Q: What does DFT (r2SCAN) give for GdRuO4 (space group P-1)?
A: The mean on-site force constant Φ_ii of Gd is 198 N/m, the mean on-site force constant Φ_ii of Ru is 484 N/m and the mean on-site force constant Φ_ii of O is 196 N/m.

Q: What does r2SCAN+rVV10 give for ZnBeTe2 (space group Cm)?
A: The mean on-site force constant Φ_ii of Zn is 97 N/m, the mean on-site force constant Φ_ii of Be is 97 N/m and the mean on-site force constant Φ_ii of Te is 136 N/m.

Task: estimate the DFT (r2SCAN) result for CuScS2 (space group Pnma).
Answer: mean on-site force constant Φ_ii of Cu 61 N/m, mean on-site force constant Φ_ii of Sc 123 N/m and mean on-site force constant Φ_ii of S 132 N/m

Task: estimate the DFT (r2SCAN) result for PtBe5 (space group F-43m).
Answer: mean on-site force constant Φ_ii of Pt 225 N/m and mean on-site force constant Φ_ii of Be 158 N/m